Calculated properties

formula  space group  case  method  remark  result  expt.
SrNiCuGa  #160  Li-on-Cu substitution, site fraction 1/8  vdW-DF-cx  -  N(E) within ~0.4 eV of E_F 0.563 states/eV per atom  -
SiO2  #15  Re-on-Si substitution (site 1 of 2), site fraction 1/18  PET-OMat-S (machine-learned potential)  doubtful  energy of substitution 7.2 eV  -
Pd2BiTe3  #164  Se-on-Te substitution, site fraction 1/18  optB88-vdW  -  N(E) within ~0.4 eV of E_F 0.480 states/eV per atom  -
UOSe  #129  Cl-on-Se substitution, 12.5% Cl substitution  DFT (PBEsol)  -  net spin magnetic moment per cell 16.78 μ_B; largest on-site spin moment 1.703 μ_B  -
ordered Mg0.5Hg0.5S  #33  (100) surface, film 10.6 angstroms in thickness  vdW-DF2  doubtful: it includes the strain energy of another functional's geometry  surface energy per unit area 0.5 J/m²  -
HfGeS  #129  (100) surface, film 7.2 angstroms in thickness  hybrid DFT (HSE06)  doubtful  calculated minimum vertical band gap 0.744 eV  -
CaLa5Au6  #12  neutral Ca self-interstitial, 24 atoms per supercell  AM05  -  N(E) within ~0.4 eV of E_F 0.824 states/eV per atom  -
MgTe  Pmmn  (010) surface, 21.0 Å film  DFT (PBEsol)  -  valence band maximum below the vacuum level 5.8 eV  -
Cu4InSn2Bi  Pmm2  -  hybrid DFT (HSE06)  -  volume 20 Å3/atom  -
Co3Ni4Cu  #99  Rh-on-Co substitution (next to 8 Co and 4 Cu), 8.33% Rh substitution  DFT (PBEsol)  -  N(E) within ~0.4 eV of E_F 1.213 states/eV per atom; electron spin polarization in an energy window around E_F -58.68 %; net spin magnetic moment per cell 28.32 μ_B; largest on-site spin moment 1.737 μ_B  -
LaCo2  #191  Lu-on-La substitution, site fraction 1/8  HISS  -  N(E) within ~0.4 eV of E_F 0.455 states/eV per atom; electron spin polarization in an energy window around E_F -30.17 %; net spin magnetic moment per cell 19.87 μ_B; largest on-site spin moment 1.846 μ_B  -
karrooite (MgTi2O5)  #63  Cu-on-Ti substitution, 12.5% Cu substitution  PBEsol+DMFT  -  largest screened d-shell local moment in the paramagnetic phase 0.459 μ_B; instantaneous d-shell moment (maximum over sites) 0.996 μ_B  -
Sc2Ge2Te5  R3m  neutral Ge interstitial, 36-atom cell, from the pure elements  r2SCAN+SOC  doubtful: it includes the strain energy of another functional's geometry  ΔE_f 1.5 eV  -
ordered Hf0.25Zr0.75Re2  #156  -  vdW-DF-C09  doubtful: it includes the strain energy of another functional's geometry  alloy formation enthalpy from the P63/mmc parent compounds HfRe2 and ZrRe2 -0.085 meV per atom  -
A15 Mo3Pt  Pm-3n  Nb substituting for Mo, 1 in 24  rev-vdW-DF2  doubtful: it includes the strain energy of another functional's geometry  energy of substitution -0.5 eV  -
Sc3Sn  #221  (111) surface, film 7.7 angstroms in thickness  DFT (PBEsol)  -  workfunction 3.7 eV  -
CuAu3  P63/mmc  -  DFT (PBEsol)  -  E_f 0.0 eV per atom  CuAu3 (phase not stated): formation enthalpy -16.1 kJ/mol (298 K)
La10Sn4O3  #139  -  DFT-LDA  -  N(E) within ~0.4 eV of E_F 0.819 states/eV per atom  -
GaAlBAs3  Pm  S substituting for As (site 6 of 6), 1 in 24  WC  -  calculated largest energy gap near the Fermi level 0.539 eV; calculated E_LUMO − E_HOMO 0.000 eV  -
V2Ir3Zn  #123  -  optB88-vdW  -  N(E) within ~0.2 eV of E_F 0.905 states/eV per atom  -
V2MoWO10  P-4  -  hybrid DFT (HSE06)  -  net magnetization 0.1 μB per atom  -
CuTaNbSb3  #24  -  PBEsol+DMFT  -  largest screened d-shell local moment in the paramagnetic phase 0.152 μ_B; instantaneous d-shell moment (maximum over sites) 1.762 μ_B; mass enhancement m*/m 1.063  -
Sc4Rh2AuCu  #166  -  rev-vdW-DF2  doubtful: it includes the strain energy of another functional's geometry  E_f -0.8 eV per atom  -
LiLa2RuO6  #12  Co-on-Ru substitution, site fraction 1/4  hybrid DFT (HSE06)  not the ground state; doubtful: it includes the strain energy of another functional's geometry  energy of substitution 2.0 eV  -